Computed values

Calculations on La2Rh3SnGe4 in P-4m2 with r2SCAN yield a mean net atomic charge of La from Bader analysis of 1.56 e, a mean net atomic charge of Rh from Bader analysis of -0.88 e, a mean net atomic charge of Sn from Bader analysis of 0.14 e and a mean net atomic charge of Ge from Bader analysis of -0.16 e.